Computed values

When tetragonal Ag2Fr3Br7 (#139) is calculated with r2SCAN+rVV10, the states at Fermi level with spin-orbit coupling is 0.20 per eV per atom.
We ran r2SCAN meta-GGA on cubic ZnPtMgY (#216) and found that its unscreened plasma energy of free electrons is 5.95 eV, its lowest plasmon is 12.93 eV, its plasmonic quality −ε1/ε2 at 633 nm is 1.4, its sunlight absorbed by an opaque piece is 33 %, its daylight through a 10 nm film is 58 % and its mean interband ε2 from 800 to 2500 nm is 31.